First-principles data

According to r2SCAN, Sr3Sc4O9 (space group R3, No. 146) has a ΔEf of -3.5 eV atom⁻¹.

According to LDA, Cs3RbPd2Te3Se (space group P1, No. 1) (remark: doubtful: it includes the strain energy of another functional's geometry) has a ΔEf of -0.8 eV atom⁻¹.

At the mBEEF level, Hg2Zn3S4Se (space group R3m, No. 160) (remark: doubtful: it includes the strain energy of another functional's geometry) shows a ΔEf of -0.5 eV atom⁻¹.

At the HSE06+D3(BJ) level, Ta2AgF12 (space group P-1) shows a ΔEf of -2.8 eV atom⁻¹.

At the PBEsol level, CdMnTe2 (space group Pmm2, No. 25) (remark: not the ground state) shows a ΔEf of -0.1 eV atom⁻¹.

At the MACE-MPA-0 (machine-learned potential) level, YScSn (space group P4/nmm, No. 129) shows a ΔEf of -0.7 eV atom⁻¹.

According to r2SCAN, LuZnGa5 (space group P4/mmm) has a ΔEf of -0.2 eV atom⁻¹.

At the HSE06 level, MgZn4S5 (space group I-4m2, No. 119) (remark: doubtful: it includes the strain energy of another functional's geometry) shows a ΔEf of -1.1 eV atom⁻¹.

According to MACE-MPA-0+D3(BJ) (machine-learned potential), Mg3ZnTe4 (space group Cm, No. 8) has a ΔEf of -0.7 eV atom⁻¹.

According to PBEsol, HgN2 (space group C2/m, No. 12) has a ΔEf of 0.1 eV atom⁻¹.

According to r2SCAN, Ca2PN3 (space group Cmc21, No. 36) has a ΔEf of -1.3 eV atom⁻¹.

According to TPSS, Na8Se3S (space group Pm-3m) has a ΔEf of -1.1 eV atom⁻¹.

According to PET-OMAD-S (machine-learned potential), InAlPBi (space group P-4m2, No. 115) has a ΔEf of -0.1 eV atom⁻¹.

At the PBEsol level, YPt2In (space group Fm-3m, No. 225) shows a ΔEf of -0.9 eV atom⁻¹.

According to MS-B86bl, AgAuSn8 (space group C222, No. 21) has a ΔEf of -0.1 eV atom⁻¹.

At the optPBE-vdW level, SrCd2TeO6 (space group R-3, No. 148) shows a ΔEf of -1.7 eV atom⁻¹.

At the LDA level, AgNiGaAl (space group P4mm) shows a ΔEf of -0.3 eV atom⁻¹.

At the LDA level, HgPdAu6 (space group I4/mmm, No. 139) (remark: doubtful: it includes the strain energy of another functional's geometry) shows a ΔEf of 0.0 eV atom⁻¹.

At the r2SCAN+SOC level, In2Ga3P3Sb2 (space group R3m) shows a ΔEf of -0.3 eV atom⁻¹.

According to r2SCAN+D3(BJ), KLi2SbSe2S2 (space group Fmm2, No. 42) has a ΔEf of -1.0 eV atom⁻¹.

According to MACE-MPA-0 (machine-learned potential), YZnSbO (space group P4/nmm, No. 129) has a ΔEf of -1.7 eV atom⁻¹.

According to PBEsol, Cu2CdZrS2Se2 (space group Fmm2, No. 42) has a ΔEf of -0.7 eV atom⁻¹.

According to PET-OMat-S (machine-learned potential), Cs2CdSnCl6 (space group Fm-3m) has a ΔEf of -1.6 eV atom⁻¹.

At the r2SCAN level, Hg4S2SeTe (space group C2/m) shows a ΔEf of -0.1 eV atom⁻¹.